DFT results

Formula & Symmetry & Case & Theory & Remark & Result \\
\hline
monoclinic zirconium dioxide & P2$_1$/c & Cl$_{O}$ center, on the 4e site with 3 Zr + 1 O neighbours at a mean 2.21 Å & r2SCAN with HSE06 band edges & a further charge may be stable; this method missed its lab check & highest stable charge 1 e; lowest stable charge 0.00 e \\
ceria (cerium dioxide) & Fm-3m & Ti$_{i}$ center & r2SCAN with HSE06 band edges & a lower state may be missing; a further charge may be stable & highest stable charge 4 e; lowest stable charge 2 e \\
ordered ZnSe$_{0.25}$S$_{0.75}$ & P-43m & As$_{Se}$ center, an ordered alloy & HSE06 & not checked against measurements & highest stable charge 1 e; lowest stable charge -1 e \\
rhombohedral BTO & R3m & F$_{O}$ center & DD-RSH-CAM & a further charge may be stable; this method missed its lab check & highest stable charge 1 e; lowest stable charge 0.00 e \\
indium gallium zinc oxide & R3m & Mn$_{Zn}$ center & DD-RSH-CAM & this method missed its lab check & highest stable charge 3 e; lowest stable charge 0.00 e \\
α-tellurium dioxide & P4$_1$2$_1$2 & W$_{Te}$ center & HSE06 & a further charge may be stable & highest stable charge 2 e; lowest stable charge 0.00 e \\
C & Fd-3m & interstitial Cu & HSE06 & a lower state may be missing; this method missed its lab check & highest stable charge 1 e; lowest stable charge -2 e \\
PZT 50/50 & R3m & Si$_{Pb}$ center, on the 3a site with 9 O neighbours at a mean 2.77 Å & DD-RSH-CAM & - & highest stable charge 2 e; lowest stable charge 0.00 e \\
zinc-blende GeSi & F-43m & La on Ge's site & DD-RSH-CAM & this method missed its lab check & highest stable charge 1 e; lowest stable charge -1 e \\
F_S defect in a free-standing GaS monolayer & - & - & dielectric-dependent range-separated hybrid r2SCAN & - & highest stable charge 1 e; lowest stable charge -1 e \\
MgO & Fm-3m & Ni on Mg's site & DD-RSH-CAM & a further charge may be stable; this method missed its lab check & highest stable charge 2 e; lowest stable charge -1 e \\
hexagonal boron nitride & - & Li$_{i}$ center & DD-RSH-CAM & a lower state may be missing; a further charge may be stable; this method missed its lab check & highest stable charge 1 e; lowest stable charge 0.00 e \\
ferroelectric LiTaO3 & R3c & La on Li's site & r2SCAN with HSE06 band edges & a further charge may be stable & highest stable charge 2 e; lowest stable charge 1 e \\
gallium antimonide & - & F$_{Sb}$ center & r2SCAN+rVV10 with HSE06 band edges & - & highest stable charge 0.00 e; lowest stable charge -2 e \\
wurtzite beryllia & P6$_3$mc & B$_{i}$ center & HSE06 & a lower state may be missing; the guest may have taken a host atom's site; this method missed its lab check & highest stable charge 3 e \\
HfZrO4 & P-1 & interstitial N, an ordered alloy & HSE06 & a lower state may be missing; a further charge may be stable; this method missed its lab check & highest stable charge 3 e \\